First-principles data

Formula  Space group  Case  Theory  Ground-state Bader charge of Sn [e]
wurtzite GaN  P63mc  In on Ga's site next to Sn on Ga's site, charge +1, atom: Sn with 4 N at 2.04 to 2.05 Å, part of the defect  r2SCAN  2.00